Computed values

compound & symmetry & case & method & remark & result \\
\hline
Ba$_3$Nb$_4$O$_{12}$ & Im$\bar{3}$m, no. 229 & - & r2SCAN+SOC & doubtful: the k-mesh, or the interpolation on it, may be too coarse & average DOS within approximately ±0.4 eV of the Fermi level 0.179 states/eV per atom \\
WRh$_3$ & P6$_3$/mmc, no. 194 & substitutional Ga impurity at the W site (Ga$_{W}$), doped with 25% gallium & HSE06 hybrid DFT & - & average DOS within approximately ±0.4 eV of the Fermi level 0.549 states/eV per atom \\
RhPtCu2 & P4/mmm & neutral Cu vacancy, 32-atom cell & r2SCAN meta-GGA & - & average DOS within approximately ±0.4 eV of the Fermi level 1.347 states/eV per atom \\
WC-type TaN & - & substitutional Rh impurity at the Ta site (Rh$_{Ta}$), site fraction 1/18 & DFT-LDA & - & average DOS within approximately ±0.4 eV of the Fermi level 0.118 states/eV per atom \\
In$_6$N$_2$P$_3$Sb & Pm, no. 6 & neutral N vacancy defect (Vac$_{N}$) (site 2 of 2), supercell of 24 atoms & optB88-vdW & - & average DOS within approximately ±0.4 eV of the Fermi level 0.183 states/eV per atom \\
Zr$_2$TaC$_2$N & P3m1, no. 156 & - & SCAN+rVV10 & - & average DOS within approximately ±0.4 eV of the Fermi level 0.266 states/eV per atom \\
Mg$_6$Pd$_2$Cu & P$\bar{3}$m1, no. 164 & substitutional Fe impurity at the Cu site (Fe$_{Cu}$), site fraction 1/4 & r2SCAN+rVV10 & - & average DOS within approximately ±0.4 eV of the Fermi level 0.350 states/eV per atom; spin polarization around the Fermi energy -9.44 %; total spin magnetic moment of the cell 2.747 μ_B; maximum site-projected spin moment 2.960 μ_B \\
TiFeSi & Pnma, no. 62 & neutral Fe antisite on the Si site (Fe$_{Si}$), supercell of 24 atoms & r2SCAN meta-GGA & - & average DOS within approximately ±0.4 eV of the Fermi level 0.621 states/eV per atom \\
TiPt3S3Te4Se & Cm & - & vdW-DF & - & average DOS within approximately ±0.4 eV of the Fermi level 0.275 states/eV per atom \\
Au$_2$SiSb$_5$Se$_6$ & P1, no. 1 & dopant pair: middle & DFT (PBEsol) & - & average DOS within approximately ±0.4 eV of the Fermi level 0.331 states/eV per atom \\
Ge$_{14}$SbSe$_{20}$ & R$\bar{3}$, no. 148 & - & DFT-LDA & - & average DOS within approximately ±0.4 eV of the Fermi level 0.478 states/eV per atom \\
SrSc$_2$In$_3$ & P4/mmm, no. 123 & substitutional Ag impurity at the In site (Ag$_{In}$) (14-fold site), site fraction 1/12 & HSEsol & - & average DOS within approximately ±0.4 eV of the Fermi level 0.480 states/eV per atom \\
ordered Mg$_3$In$_{0.5}$Al$_{0.5}$ & P4/mmm, no. 123 & - & r2SCAN meta-GGA & - & average DOS within approximately ±0.4 eV of the Fermi level 0.395 states/eV per atom \\
Sc$_3$InHf$_2$N$_6$ & Pm, no. 6 & neutral Hf vacancy defect (Vac$_{Hf}$) (site 2 of 2), supercell of 24 atoms & DFT (PBEsol) & - & average DOS within approximately ±0.4 eV of the Fermi level 0.011 states/eV per atom \\
ordered Ge$_{0.5}$Si$_{5.5}$C & Cm, no. 8 & substitutional N impurity at the C site (N$_{C}$) (site 1 of 2), site fraction 1/6 & HSE06 hybrid DFT & - & average DOS within approximately ±0.4 eV of the Fermi level 0.053 states/eV per atom \\
Ti$_9$Zn$_3$CN$_2$ & P$\bar{3}$m1, no. 164 & - & DFT (PBEsol) & - & average DOS within approximately ±0.4 eV of the Fermi level 0.649 states/eV per atom; energy of mixing ΔE$_{mix}$ (reference states: Ti$_3$ZnN and Ti$_3$ZnC, both in space group Pm$\bar{3}$m) -1.836 meV atom⁻¹ \\
CsCl-type PdCu & - & substitutional As impurity at the Pd site (As$_{Pd}$), site fraction 1/16 & optB88-vdW & doubtful & average DOS within approximately ±0.4 eV of the Fermi level 0.661 states/eV per atom \\
Ba$_3$LaO$_4$ & P$\bar{1}$, no. 2 & substitutional N impurity at the O site (N$_{O}$) (next to 4 Ba and 2 La), site fraction 1/16 & WC & - & average DOS within approximately ±0.4 eV of the Fermi level 0.190 states/eV per atom \\
Mn$_5$Ir & P$\bar{6}$2m, no. 189 & substitutional Zn impurity at the Mn site (Zn$_{Mn}$) (next to 2 Ir and 10 Mn), site fraction 1/30 & HSE06 hybrid DFT & - & average DOS within approximately ±0.4 eV of the Fermi level 0.765 states/eV per atom \\
V$_6$IrAl & Pm$\bar{3}$, no. 200 & neutral H interstitial defect (H$_{i}$), supercell of 32 atoms & DFT (PBEsol) & - & average DOS within approximately ±0.4 eV of the Fermi level 0.948 states/eV per atom \\
Pt$_5$Zn$_2$Al & Pbam, no. 55 & substitutional Au impurity at the Pt site (Au$_{Pt}$) (next to 1 Al, 7 Pt and 4 Zn), site fraction 1/20 & r2SCAN meta-GGA & - & average DOS within approximately ±0.4 eV of the Fermi level 0.312 states/eV per atom \\
MgAlB$_4$ & P6/mmm, no. 191 & substitutional Sn impurity at the Mg site (Sn$_{Mg}$), site fraction 1/4 & MS-B86bl & - & average DOS within approximately ±0.4 eV of the Fermi level 0.106 states/eV per atom \\
La2Pd4Al3Si & P-4m2 & - & HSE06 hybrid DFT & - & average DOS within approximately ±0.4 eV of the Fermi level 0.489 states/eV per atom \\
Ru$_5$AuGa$_6$ & Immm, no. 71 & neutral Au antisite on the Ru site (Au$_{Ru}$) (site 2 of 3), supercell of 24 atoms & rev-vdW-DF2 & - & average DOS within approximately ±0.4 eV of the Fermi level 0.277 states/eV per atom \\